Calculated properties

[PBEsol] hexagonal Mn2Ge in P63/mmc, -2% [0001] uniaxial strain: net moment = 1.34 μB per atom
[LDA] cubic CrRuFeAl in F-43m: net moment = 0.21 μB per atom